First-principles data

- Ba2GaAlGe2 (P-6m2): r2SCAN+rVV10 net magnetization 0.00 μB per atom
- C49 TiSi2: r2SCAN meta-GGA net magnetization 0.00 μB per atom
- ZnAuRb (P4/nmm, No. 129): r2SCAN meta-GGA net magnetization 0.00 μB per atom
- YbCd2 (P63/mmc): r2SCAN meta-GGA net magnetization 0.00 μB per atom
- SnIr2Mg (Fm-3m, No. 225): r2SCAN meta-GGA net magnetization 0.00 μB per atom
- SrMg2 (Fd-3m): r2SCAN meta-GGA net magnetization 0.00 μB per atom
- CrVLaB6 (Imm2, No. 44): r2SCAN meta-GGA net magnetization 0.00 μB per atom
- YBO3 (R-3c, No. 167): r2SCAN+rVV10 net magnetization 0.00 μB per atom